compound, symmetry, case, theory, surface energy of the most stable (101) termination in the Te-rich limit [J/m2]
Zr3AsTe3, P21/m, "face: (1 0 1), rich: Te", r2SCAN, 0.34